Q: What does PBEsol ΔSCF on r2SCAN+rVV10 geometries give for a surface Si atom (bonded to 3 Si, and to Cl of the adsorbate; 0.5 Å below the adsorbate-free surface's top heavy atom) beside intact adsorbed MoO2Cl2 on bare Si(100) in the p(2×2) buckled-dimer reconstruction (surface coverage 0.85 nm⁻²) (remark: its lab check passed, but had no case like this; at best metastable, as a reacted form is lower)?
A: The core-level Si 2p3/2 binding energy (from the vacuum level of the adsorbate-free surface, calibrated to one measured line) is 105.12 eV and the core-level Si 2p3/2 binding-energy shift (relative to the substrate's own line) is 0.78 eV.

Task: estimate the PBEsol ΔSCF on r2SCAN+rVV10 geometries result for a surface Si atom (bonded to 3 N, and to F of the adsorbate; 0.4 Å below the adsorbate-free surface's top heavy atom) beside reacted BF3 (split into BF2 (on N and Si) and F (on Si)) on bare β-Si3N4(0001) (coverage 0.67 per nm²) (remark: its lab check passed, but had no case like this; the surface is metastable, as it has a lower form; other products may be lower).
Answer: core-level Si 2p3/2 binding energy (from the vacuum level of the adsorbate-free surface, calibrated to one measured line) 107.51 eV and core-level Si 2p3/2 binding-energy shift (relative to the substrate's own line) 0.79 eV

Q: What does HSE06 ΔSCF on r2SCAN+rVV10 geometries give for a surface Si atom (bonded to 2 Ge and Si, and to Mo of the adsorbate; 0.5 Å below the adsorbate-free surface's top heavy atom) beside reacted Mo(CO)6 (split into C5MoO5 (on Ge and Si) and CO (on Si)) on buckled-dimer Si0.5Ge0.5(100)p(2×2) surface without adsorbates (surface coverage 0.82 nm⁻²) (remark: its lab check passed, but had no case like this; one random arrangement of the alloy; other products may be lower)?
A: The core-level Si 2p3/2 binding energy (from the vacuum level of the adsorbate-free surface, calibrated to one measured line) is 104.03 eV and the core-level Si 2p3/2 binding-energy shift (relative to the substrate's own line) is -0.19 eV.

Q: What does PBEsol ΔSCF on r2SCAN+rVV10 geometries give for a surface Si atom (bonded to Si and 4 Ti, and to B of the adsorbate; 0.2 Å below the adsorbate-free surface's top heavy atom) beside intact adsorbed BMe3 on pristine C54 TiSi2(001) (surface coverage 0.64 nm⁻²) (remark: its lab check passed, but had no case like this; the thin slab distorts; the surface is metastable, as it has a lower form; a bond of the surface opens)?
A: The core-level Si 2p3/2 binding energy (from the Fermi level, calibrated to one measured line) is 99.05 eV and the core-level Si 2p3/2 binding-energy shift (relative to the substrate's own line) is -0.11 eV.